First-principles data

r2SCAN+rVV10 predicts that CuInTeS (space group Cc, No. 9) has a magnetic moment per atom of 0.00 μB/atom.

r2SCAN+rVV10 gives MgMnF5 (space group C2/c) (remark: the magnetic order is undecided) a magnetic moment per atom of 0.00 μB/atom.

the study of adsorption in HSE06+D4 (starting from r2SCAN's structures) gives the (10-11) surface of DyAl2Si2 (space group P-3m1) a H* adsorption energy ΔE_ads (hybrid DFT, HSE06+D4) of -0.55 eV, a HSE06-D4 adsorption energy of CO of -0.78 eV and a difference in adsorption energies (H minus CO) at the HSE06-D4 level of 0.24 eV.

r2SCAN+rVV10 gives Fe2Co2Al (space group R-3m) a V/N of 11.5 Å³ per atom.